When CsLaGeI6 (space group P312) is calculated with r²SCAN+rVV10, the electric field gradient Vzz at Cs is -0.71 ×10²¹ V/m², the asymmetry parameter η of the Cs EFG tensor is 0.00, the Cs NQCC (absolute value) is 0.059 MHz, the highest ν_NQR(Cs) is 0.013 MHz, the electric field gradient Vzz at La is 0.32 ×10²¹ V/m² and the asymmetry parameter η of the La EFG tensor is 0.00.
When the Cu-Ag-Zn compound Cu2AgZn2 (space group #127) is calculated with DFT (r2SCAN), the electric field gradient Vzz at Zn is 4.00 ×10²¹ V/m², the asymmetry parameter η of the Zn EFG tensor is 0.17, the Zn NQCC (absolute value) is 11.8 MHz and the highest ν_NQR(Zn) is 3.52 MHz.